Calculated properties

[r²SCAN+rVV10] wurtzite BeO doped with 25% Zn on the cation sites, stress-free, Be36Zn12O48 SQS supercell, one configuration, monodomain (remark: not checked against measurements): e33 piezoelectric coefficient = 0.61 C/m2, e31 piezoelectric coefficient = -0.35 C/m2, e15 piezoelectric coefficient = -0.19 C/m2, effective e31 of a clamped film = -0.53 C/m2
[r²SCAN ΔSCF on r²SCAN+rVV10 geometries] bare monoclinic HfO2(-111), C atom (in C3H9Si; bonded to 3 H and Si; one of 3 alike) of reacted SiMe3F (split into C3H9Si (on O) and F (on Hf)), coverage 0.76 per nm² (remark: its lab check passed, but had no case like this; other products may be lower): C 1s binding energy (referenced to the vacuum level of the adsorbate-free surface, calibrated to one measured line) = 289.28 eV
[ωB97M-V/C-PCM//B3LYP-D4] the aqueous oxidation of the Si-P bond of SiH2(OH)-PH2 (a cluster model of phosphorus-doped silicon) by H2SO5, 3 further explicit waters, etchant at 1 mol/L, its parts already together, an alternative to the lowest path found, multistep oxidation (remark: this method missed its lab check): activation free energy at 25 °C (largest rise from the reactants or any earlier minimum) = 89.1 kJ/mol
[r²SCAN+rVV10] amorphous SiO2 with 4.1 OH per nm², band of the Si-O stretch of OH bonded to Si (mixed with the motion of the slab's own bonds; the lower in wavenumber of 2 such; one mode per cell) at the reacting site before the step O-H* + Si2Cl6 → O-Si(SiCl3)Cl2* + HCl (SiCl3 = trichlorosilyl), 1.5 nm² cell (remark: one small patch, and a learned potential made the glass; less sure, as it couples to atoms that were held): fraction of the band's vibrational character from the assigned motion = 76 %
[r²SCAN+rVV10] clean 4H-SiC (11-20), C atom (in C2H5O; bonded to 2 H, O and C) of reacted EtOH (split into C2H5O (on Si) and H (on C)), at a coverage of 0.93/nm² (remark: other products may be lower): shortest C–H bond length = 1.09 angstrom, d_max(C–H) = 1.10 angstrom, interatomic distance between bonded C and O atoms = 1.42 angstrom, length of the C–C bond = 1.51 angstrom, height z (z = 0 at the top heavy atom of the adsorbate-free surface) = 2.3 angstrom
[r²SCAN+rVV10] Re cluster with 2 atoms on Pt(111), non-reacted adsorption configuration (remark: this method missed its lab check; the program warned about an electronic state): energy of the heaped or upright form relative to the flat-lying form = 2.35 eV
[HSE06 hybrid DFT] bixbyite In2O3, N in an interstitial position, charge +2, spin 1/2, about C1 symmetry, nucleus: O with 1 N at 1.34 Å and 2 In at 2.27 to 2.32 Å, 1.34 Å from the atom with the most spin: p-projected spin magnetization within the atom's PAW sphere = 0.114 electrons
[optB86b-vdW] ZrSSe/SnS2 van der Waals bilayer in AbC BcA stacking, upper ZrSSe layer with S facing SnS2, Se facing vacuum and Zr in between, stacking order: bottom → top, anions: uppercase, in-plane lattices: strained to match (remark: not checked against measurements): dipole potential step (upper vacuum relative to lower vacuum) = 59.4 mV, interlayer C-mode frequency (rigid-layer approximation) = 13.7 1/cm, interlayer breathing frequency ω_LB in the rigid-layer model = 33.4 1/cm
[r2SCAN meta-GGA] As1 Ga1, pair made of a substitutional B impurity at the Ga site and a substitutional Mg impurity at the Ga site, charge -1, Cs symmetry, local vibrational mode: the 6th highest of 6: fraction of the mode's kinetic energy localized on the defect's Mg atom = 0.72, KE(As)/KE(mode) for As at 2.53 Å from defect Mg (higher ratio of 2 such atoms) = 0.08, fractional contribution to the mode's kinetic energy from the smaller contributor of 2 arsenic atoms 2.53 Å from the defect's magnesium = 0.07, mode kinetic energy fraction on As at 2.14 Å from the defect's B = 0.06, mode kinetic energy fraction on As at 2.55 Å from the defect's Mg = 0.03, tilt of the defect Mg atom's oscillation direction away from ⟨100⟩ = 8 deg
[r²SCAN+rVV10] fluorinated α-Al2O3(0001), with 15.3 F per nm², ligand transfer F* + SiCl(CH3)3 → Cl* + SiF(CH3)3, which hands Cl to a top Al atom (originally bonded to 3 O and 3 F), 1.37 nm² cell (remark: not checked against measurements): reactant adsorption energy before reaction (negative means binding) = -0.32 eV, ΔE_rxn (separated reactants → separated products, lowest-energy surface configuration found) = 0.75 eV
[r²SCAN+rVV10 on rev-vdW-DF2 geometries] unpassivated (0001) face of hexagonal La2O3, ordered monolayer of the phosphonic acid C10H6F17O3P (R-PO(OH)2 → RPO3H* + H*, R = 1H,1H,2H,2H-perfluorodecyl, H* on a surface anion), 2.49 molecules/nm², 1 per cell (remark: not checked against measurements; protons moved, so the layer isn't quite the equation's product; includes a rearrangement of the surface): reaction energy per molecule relative to the uncoated surface and gas-phase molecules (negative = favorable) = -4.70 eV
[ωB97M-V/SMD//B3LYP-D4] Si–Ge bond oxidation by peracetic acid in water (SiF3–Ge(SiH3)3 cluster model of SiGe), 1 M etchant, 3 extra explicit solvent waters, competing path to the lowest found, oxidation in multiple steps (remark: this method missed its lab check; ωB97M-V's barriers for Ge and SiGe are far above those from measured etch rates): activation free energy at 25 °C (largest rise from the reactants or any earlier minimum) = 47.2 kJ/mol
[HSE06-D3(BJ)//r²SCAN+rVV10 with a ωB97M-V cluster correction] (2×1)-reconstructed Si(100) carrying one Cl on every dimer atom, etch step (*Ge)(*Si)(*SiCl)SiCl + Cl(g) → (*Ge)(*SiCl)SiCl2 + *Si• (Cl• breaking the Si-Si back bond; Ge in place of one of the site's Si neighbours), A = 1.18 nm² per surface cell (remark: not checked against measurements; without the halogen atom's spin-orbit coupling): reactant adsorption energy before reaction (negative means binding) = -0.10 eV, reaction energy relative to the separated reactants = -1.37 eV
[r²SCAN+rVV10] NH2/H-terminated AlN(10-10) (one NH2 on each surface Al, one H on each surface N), band of the Al-N stretch of NH2 bonded to Al and Hf (one mode per cell) at the reacting site after the step N-H* + Hf(NMe2)4 → N-Hf(NMe2)3* + HNMe2, A_cell = 0.9 nm² (remark: not checked against measurements; noisy force constants; the product may have lower forms): infrared band strength per cell for out-of-plane polarisation = 17 km/mol
[DD-r²SCAN] cubic Ca1 F2 in Fm-3m, pair made of a substitutional Na impurity at the Ca site and a missing F atom, energetically preferred configuration in each charge state (remark: the supercell may bias an open shell's anisotropy; not checked against measurements): lower bound over defect orientations of the formation energy change per unit tensile biaxial strain in the (001) plane, charge +1, Fermi level at VBM = -51 meV/%, biaxial strain coefficient of the defect formation energy ((001) plane, tensile positive), highest value over all orientations, charge state +1, Fermi energy at the valence-band edge = 16 meV/%, rate of change of the formation energy with uniaxial-stress tensile strain along [110], q = +1, Fermi energy at the valence band edge, lowest value over orientations = -16 meV/%, maximum strain derivative of the defect formation energy over orientations, uniaxial tension along [110], charge state +1, Fermi level at the VBM = 12 meV/%
[rev-vdW-DF2 on r²SCAN+rVV10 geometries] Ga2O3 in the amorphous state, one Kr atom, min.-energy site, 1 cell, d(center–nearest atom) = 2.58 Å in pristine glass, min. contact d(Kr···O) = 2.89 Å (remark: not checked against measurements; a learned potential made the glass): E(host + dissolved gas) − E(host) − E(free gas) = 0.67 eV
[r²SCAN with semicore states] amorphous oxide of Ga and Zn in the atomic ratio 2:1, O atom (bonded to 2 Ga and 1 Zn at 1.82 to 2.12 Å), pristine structure from quench run 5 (remark: such values missed their lab check; a learned potential made the glass; the sign means little, as η is near 1): C_Q(¹⁷O) = 4.73 MHz
[r²SCAN+rVV10//rev-vdW-DF2] reaction Rh(acac)(cod)* + O* → Rh(cod)* + CH3C(O)2CHC(CH3)O* on Rh(100), acac: acetylacetonate, cod: 1,5-cyclooctadiene (remark: this method puts whole depositions too far uphill): reaction energy for separately adsorbed reactants and products = 0.41 eV
[r²SCAN+rVV10] a free-standing (111) film of 6 cation layers cut from monoclinic (P21/c) ZrO2, bare, doped with 2 La for Zr and 1 O vacancy per 49 Å² cell, dopants in the second cation layer (remark: not checked against measurements): mean effective co-ordination number of lanthanum = 7.15, mean lanthanum bond length ⟨d⟩ = 2.450 angstrom, average q_Bader(La) = 2.16 e, La–La NN distance = 3.65 angstrom, shortest La–vacancy distance d(La–V_O) = 3.51 angstrom, average change in bond vectors far from the dopants = 0.07 angstrom
[binary-encounter-Bethe (BEB) theory on G0W0 levels//ωB97X-D3(BJ)] gaseous RuCpH(CO), name: carbonyl(cyclopentadienyl)hydridoruthenium (remark: not checked against measurements): σ_ion (total, electron impact, 8 eV) = 0.0543 Å², σ_ion (total, electron impact, 10 eV) = 0.832 Å², σ_ion (total, electron impact, 12 eV) = 2.23 Å², σ_ion (total, electron impact, 15 eV) = 4.56 Å², σ_ion (total, electron impact, 20 eV) = 9.13 Å², σ_ion (total, electron impact, 30 eV) = 15.6 Å²
[HSE06-D3(BJ)//r²SCAN+rVV10 with a ωB97M-V cluster correction] Ge(110):H (1 H per top Ge), etch step (*Ge)(*GeH)GeF2 + HF(g) → (*GeH)GeF3 + *GeH (HF breaking the Ge-Ge back bond; once the site has reacted with 1 HF), 1.36 nm² slab model (remark: not checked against measurements): E_ads of the reactant (negative if bound) = -0.34 eV, product energy relative to the separated reactants = -0.57 eV
[r²SCAN+rVV10] (0001) surface of GaN, three quarters of its topmost gallium atoms capped by NH2 and the remainder by NH3, following adsorption of 7.6 HF per square nanometer, A = 1.05 nm² per surface cell (remark: the polar slab has an unscreened field): no. of broken back bonds (whole cell) = 0
[LC-ωPBE-D3(BJ)/SMD//B3LYP-D4] aqueous cleavage of the Si-O bond of Si(OSi(OH)3)2(OH)-OSi(OH)3 (a cluster model of SiO2) by H3PO4, 3 additional explicit H₂O, etchant at 1 mol L⁻¹, associative reaction path (remark: this method missed its lab check): G(reactant complex) − G(separated reactants) at 25 °C = 1.1 kJ/mol, ΔG_TS1 relative to the sum of the isolated reactants (Si–O bond making, T = 25 °C) = 66.8 kJ/mol, G(first intermediate, adduct) − G(separated reactants) at 25 °C = 57.7 kJ/mol, ΔG(separated reactants → TS2) at 25 °C (H transfer) = 60.3 kJ/mol, ΔG(IM2) relative to isolated reactants (adduct, T = 25 °C) = 55.0 kJ/mol, ΔG(separated reactants → Si-O cleavage TS3) at 25 °C = 58.7 kJ/mol
[rev-vdW-DF2] SiH3CH3/C54-TiSi2(111) (Si-terminated, Si precoverage 8.8 nm⁻²), lateral cell area: 1.36 nm² (remark: this method missed its lab check on clean surfaces): adsorption energy E_ads (negative = bound) = -0.30 eV
[r2SCAN meta-GGA] tetragonal N1 W2 in I41/amd, free-standing [100] NW (diameter 0.46 nm), wire stoichiometry W4N2, 6 atoms in the 1D unit cell, temperature 300 K, axial current flow (remark: not checked against measurements; magnetic here, unlike the bulk, perhaps spuriously; another spin state competes): ballistic conductance G with a rigid -0.2 eV shift of the Fermi level = 2.49 G₀, ballistic conductance G with a rigid -0.1 eV shift of the Fermi level = 2.50 G₀, ballistic conductance G with a rigid +0.1 eV shift of the Fermi level = 1.70 G₀, ballistic conductance G with a rigid +0.2 eV shift of the Fermi level = 1.59 G₀
[r²SCAN ΔSCF on r²SCAN+rVV10 geometries] bare Mo(110), O atom (bonded to C and Ti, and to Mo of the surface; one of 2 alike) of intact adsorbed Ti(OiPr)4, coverage 0.65 per nm² (remark: not checked against measurements): core-level O 1s binding-energy shift (relative to O bonded to C and Ti in gaseous Ti(OiPr)4, after adding the adsorbate-free surface's work function) = -0.01 eV, initial-state part of the O 1s shift (relative to O bonded to C and Ti in gaseous Ti(OiPr)4, after adding the adsorbate-free surface's work function) = 2.22 eV, final-state (screening) part of the O 1s shift (relative to O bonded to C and Ti in gaseous Ti(OiPr)4, after adding the adsorbate-free surface's work function) = -2.23 eV
[r2SCAN meta-GGA] amorphous In-Ga-Zn oxide (In:Ga:Zn = 2:1:3), O atom (neighbours Zn at 1.98 Å (which has 4 O), Zn at 2.00 Å (5 O), Zn at 2.08 Å (4 O), In at 2.18 Å (5 O); 2.71 Å from the defect) at an O vacancy (charge +2; the missing O was bonded to 2 In and 1 Zn; nearest metals Zn at 2.3 Å, In at 2.3 Å, In at 2.8 Å, In at 3.1 Å and In at 3.2 Å) (remark: such values missed their lab check; a learned potential made the glass): C_Q(¹⁷O) = 1.92 MHz, quadrupolar asymmetry parameter η_Q = 0.47
[LC-ωPBE-D3(BJ)/SMD//B3LYP-D4] the aqueous cleavage of the Ge-O bond of GeF3-OGe(OH)3 (a cluster model of GeO2) by HF with H3O⁺, 3 further explicit waters, etchant at 1 mol/L, its parts already together, associative path (remark: this method missed its lab check; the change with temperature is unreliable): log10 k (Eyring, per bond, k in s⁻¹, 80 °C, 1 M preassociated etchant) = 6.5
[ωB97M-V//ωB97X-D3(BJ)] vapor-phase ligand metathesis of WO2Cl2 with SiH2I2 giving WO2ClI and SiH2ClI (remark: not checked against measurements): Δ‡H at 298 K (singlet PES, referenced to separated reactants) = 93.9 kJ/mol
[G0W0@ωB97X-D3(BJ)//ωB97X-D3(BJ)] gaseous VCl3(OtBu), name: (tert-butoxo)trichlorovanadium (remark: not checked against measurements): ionisation energy of occupied level 19, counted from the highest, degenerate levels grouped = 16.9 eV, ionisation energy of occupied level 20, counted from the highest, degenerate levels grouped = 19.3 eV, ionisation energy of occupied level 21, counted from the highest, degenerate levels grouped = 23.1 eV, ionisation energy of occupied level 22, counted from the highest, degenerate levels grouped = 24.4 eV, ionisation energy of occupied level 23, counted from the highest, degenerate levels grouped = 25.3 eV, ionisation energy of occupied level 24, counted from the highest, degenerate levels grouped = 31.2 eV
[r²SCAN+rVV10//rev-vdW-DF2] CH3CH2NCH2 adsorbed on Al-terminated Ni2Al3(10-11) (remark: the same calculation in rev-vdW-DF2 missed its lab check): adsorption energy E_ads (negative = bound) = -2.72 eV, energy of formation from CH4(g), NH3(g) and H2(g) = 1.41 eV
[TASK] oxygen interstitial near the heterointerface of an amorphous Al2O3 film on amorphous InGaZnO4, 1.5 Å into the amorphous InGaZnO4 from interface 2, bonded to 1 In + 2 O at charge +2, bonded to 1 Al + 1 Ga + 1 In + 1 Zn at charge -2 (remark: one site in one model; its depth differs with its charge; the same calculation in HSE06 missed its lab check): U_eff = E(q+1) + E(q−1) − 2E(q) at q = 0 = 0.14 eV